## amorphous Si$_{3}$N$_{4}$ with 4.3 NH$_{2}$ and 4.3 NH per 100 Å² of surface, reaction Mo(CO)6 → MoC6O6(NH2)* (in which the surface's Si-N bond parts, with what it took from the surface in brackets) at a full inhibitor layer of hexafluoroacetylacetone (enol) (bound by Hhfac + NH2* → C5HO2F6* + NH3; 1.7 per nm²), 1.16 nm² surface unit cell, gas-phase pressure of 10 Pa
transition-state theory on optB88-vdW//r2SCAN+rVV10 results
remark: not checked against measurements; its edge-sharing tetrahedra may be unusually reactive; one patch of a glass that a learned potential made; the product can fall back, so it assumes a further step that takes 1 s; the slab has a lower form; with estimated vibrations
log10 of the net rate per site in s⁻¹ at 150 °C, for this reaction in the absence of competing ones: -14.2
log10 of the net rate per site in s⁻¹ at 250 °C, for this reaction in the absence of competing ones: -12.5
log10 of the net rate per site in s⁻¹ at 350 °C, for this reaction in the absence of competing ones: -12.6

## amorphous Al$_{2}$O$_{3}$ with 7.2 OH/nm², reaction OH* + MeSH → SMe* + H2O (MeSH = methanethiol), 1.11 nm² surface unit cell, gas-phase pressure of 10 Pa
transition-state theory on optB88-vdW//r2SCAN+rVV10 results
remark: r2SCAN+rVV10 missed its lab check on sticking probabilities; no saddle was found; one patch of a glass that a learned potential made; the product isn't quite the equation's; the slab has a lower form
log10 of the net rate per site in s⁻¹ at 150 °C, for this reaction in the absence of competing ones: -6.1
log10 of the net rate per site in s⁻¹ at 250 °C, for this reaction in the absence of competing ones: -4.8
log10 of the net rate per site in s⁻¹ at 350 °C, for this reaction in the absence of competing ones: -3.8
log10 of the net rate per site in s⁻¹ at 450 °C, for this reaction in the absence of competing ones: -3.1

## pristine Cu(111), reaction MoOF4 → MoOF3* + F*, 0.88 nm² surface unit cell, gas-phase pressure of 10 Pa
transition-state theory on rev-vdW-DF2//r2SCAN+rVV10 results
remark: this method missed its lab check on sticking probabilities; the product can fall back, so it assumes a further step that takes 1 s; the saddle may be that of another motion
log10 of the net rate per site in s⁻¹ at 150 °C, for this reaction in the absence of competing ones: -13.4
log10 of the net rate per site in s⁻¹ at 250 °C, for this reaction in the absence of competing ones: -13.2
log10 of the net rate per site in s⁻¹ at 350 °C, for this reaction in the absence of competing ones: -13.0
log10 of the net rate per site in s⁻¹ at 450 °C, for this reaction in the absence of competing ones: -12.9

## bare W(110), reaction MoO2Cl2 → MoOCl2* + O* at a full inhibitor layer of acetic acid (bound by AcOH → C2H3O2* + ½ H2; 7.4 per nm²), 1.48 nm² cell, gas at 10 Pa
transition-state theory on optB88-vdW//r2SCAN+rVV10 results
remark: not checked against measurements; from a constrained structure, not a true saddle; the adsorbed precursor is ionized, so this holds only at about one per cell; the inhibitors move aside, over an unknown barrier; the product can fall back, so it assumes a further step that takes 1 s; the top may be a constrained point on the way into the layer; with estimated vibrations
log10 of the net rate per site in s⁻¹ at 250 °C, for this reaction in the absence of competing ones: -21.7
log10 of the net rate per site in s⁻¹ at 400 °C, for this reaction in the absence of competing ones: -20.0
log10 of the net rate per site in s⁻¹ at 550 °C, for this reaction in the absence of competing ones: -18.9

## amorphous SiO2 with 4.1 OH per nm², reaction [C5H9O2]* + MoCl5 → Cl* + [C5H9O2]MoCl4 at a full inhibitor layer of pivalic acid (bound by tBuCOOH + OH* → C5H9O2* + H2O; 2.8 per nm²), less one molecule per cell,, 1.45 nm² cell, gas at 10 Pa
transition-state theory on r2SCAN+rVV10 results
remark: not checked against measurements; a higher saddle may lie on the way; an unconfirmed saddle; one patch of a glass that a learned potential made; the slab has a lower form; with estimated vibrations
log10 of the net rate per site in s⁻¹ at 250 °C, for this reaction in the absence of competing ones: -13.2
log10 of the net rate per site in s⁻¹ at 400 °C, for this reaction in the absence of competing ones: -10.4
log10 of the net rate per site in s⁻¹ at 550 °C, for this reaction in the absence of competing ones: -8.5

## pristine Ru(0001), reaction HfCpCl3 → Hf(C5H5)Cl2* + Cl* (HfCpCl3 = trichloro(cyclopentadienyl)hafnium) at a full inhibitor layer of butanethiol (bound by BuSH → C4H9S* + ½ H2; 5.7 per nm²), less one molecule per cell,, 1.57 nm² surface unit cell, gas-phase pressure of 10 Pa
transition-state theory on rev-vdW-DF2//r2SCAN+rVV10 results
remark: not checked against measurements; from a constrained structure, not a true saddle; the inhibitors move aside, over an unknown barrier; the product can fall back, so it assumes a further step that takes 1 s; the top may be a constrained point on the way into the layer; with estimated vibrations
log10 of the net rate per site in s⁻¹ at 150 °C, for this reaction in the absence of competing ones: -18.2
log10 of the net rate per site in s⁻¹ at 250 °C, for this reaction in the absence of competing ones: -17.5
log10 of the net rate per site in s⁻¹ at 350 °C, for this reaction in the absence of competing ones: -17.0

## TiN(100) (clean surface), reaction CF3C2H4SH → C3H4F3S* + H* (by S-H scission, with the H going to the surface's N), 1.16 nm² surface unit cell, gas-phase pressure of 10 Pa
transition-state theory on rev-vdW-DF2//r2SCAN+rVV10 results
remark: this method missed its lab check on sticking probabilities; the product can fall back, so it assumes a further step that takes 1 s; with estimated vibrations
log10 of the net rate per site in s⁻¹ at 150 °C, for this reaction in the absence of competing ones: -3.6
log10 of the net rate per site in s⁻¹ at 250 °C, for this reaction in the absence of competing ones: -5.6
log10 of the net rate per site in s⁻¹ at 350 °C, for this reaction in the absence of competing ones: -7.0
log10 of the net rate per site in s⁻¹ at 450 °C, for this reaction in the absence of competing ones: -7.9

## pristine Mo(110), reaction Mo(NtBu)2(NMe2)2 → Mo(NtBu)(NMe2)2* + NtBu* (Mo(NtBu)2(NMe2)2 = bis(tert-butylimido)bis(dimethylamido)molybdenum) at a full inhibitor layer of acetylacetone (enol) (bound by Hacac → C5H7O2* + ½ H2; 3.3 per nm²), 1.54 nm² surface unit cell, gas-phase pressure of 10 Pa
transition-state theory on r2SCAN+rVV10 results
remark: not checked against measurements; from a constrained structure, not a true saddle; its electronic state is in doubt; the final products' energy is unknown; the inhibitors move aside, over an unknown barrier; with estimated vibrations
log10 of the net rate per site in s⁻¹ at 150 °C, for this reaction in the absence of competing ones: -76.8
log10 of the net rate per site in s⁻¹ at 250 °C, for this reaction in the absence of competing ones: -63.3
log10 of the net rate per site in s⁻¹ at 350 °C, for this reaction in the absence of competing ones: -54.1

## amorphous HfO$_{2}$ with 6.7 OH/nm², reaction O-H* + HfCp2Me2 → O-Hf(C5H5)2Me* + CH4 (HfCp2Me2 = bis(cyclopentadienyl)dimethylhafnium) at a full inhibitor layer of aniline (bound by aniline + OH* → C6H6N* + H2O; 4.2 per nm²), 1.19 nm² surface unit cell, gas-phase pressure of 10 Pa
transition-state theory on rev-vdW-DF2//r2SCAN+rVV10 results
remark: not checked against measurements; from a constrained structure, not a true saddle; one patch of a glass that a learned potential made; the final products' energy is unknown; with estimated vibrations
log10 of the net rate per site in s⁻¹ at 150 °C, for this reaction in the absence of competing ones: -68.3
log10 of the net rate per site in s⁻¹ at 250 °C, for this reaction in the absence of competing ones: -55.7
log10 of the net rate per site in s⁻¹ at 350 °C, for this reaction in the absence of competing ones: -47.2